PBEsol, harmonic predicts that NdAu2Si2 (space group I4/mmm) has a mean force constant of Au by PBEsol of 93 N/m.

PBEsol, harmonic gives HfAuAl (space group P63mc) a mean force constant of Au by PBEsol of 140 N/m.